DFT results

DFT-PBEsol predicts that Li_Mg (site 1 of 3) in Mg3Zr2Ga3 in Pmmm, No. 47 (1 of 12 replaced) has a substitution energy E_sub of -0.05 eV.

DFT (LDA) predicts that CoNi2Al2 in I4/mmm, No. 139 (remark: doubtful) has a mean density of states in a window of roughly ±0.2 eV centred on E_F of 0.494 states/eV per atom.

WC predicts that the (10-10) face of lithium-intercalated graphite (LiC6) (7.5 Å thick layer) has a work function φ of 5.51 eV.

DFT-PBEsol predicts that Ir4Cu3Pd in C222, No. 21 has an E_form of 0.14 eV per atom.

r²SCAN50 predicts that Mn2Ta2O7 in C2/m, No. 12 (remark: not the ground state) has a calculated maximum bandgap in the neighbourhood of the Fermi energy of 7.755 eV, a calculated E_gap (HOMO-LUMO) of 7.755 eV and a largest local spin magnetic moment μ_spin of 4.476 Bohr magnetons.

PET-OMat-S (machine-learned potential) predicts that the (0 1 0) face of Fe2Co2Al7 in C2/m, No. 12 (7.4 Å thick layer) has a surface energy of 1.97 J m-2.

DFT-PBEsol predicts that the (1 0 0) face of WRh3 in I4/mmm, No. 139 (7.6 Å thick layer) has a work function φ of 5.02 eV.

r²SCANh gives Cs2MgCrH6 in P-3m1, No. 164 a net magnetic moment μ of 0.20 μB per atom.

r²SCAN+rVV10 gives neutral H_i in BaP2O4H4 in Ccce, No. 68 (44-site supercell) a total spin moment m_s of the cell of 1 Bohr magnetons and a largest local spin magnetic moment μ_spin of 0.101 Bohr magnetons.

DFT-PBEsol gives Mg4HfAg5 in P4/mmm (remark: without LO-TO splitting) a highest-frequency Γ mode without LO–TO splitting of 236 cm^-1.

DFT-PBEsol gives Zn_Al in TiNi2Al in P6_3/mmc, No. 194 (1 of 8 replaced) a mean density of states in a window of roughly ±0.4 eV centred on E_F of 0.695 states/eV per atom.

HISS gives ScRuC2 in P4/nmm a volume per atom of 11.4 Å3/atom.